Computed values

When Na2MgSnSe4 (space group I-4, #82) is calculated with PBEsol, the volume is 28.7 Å3/atom.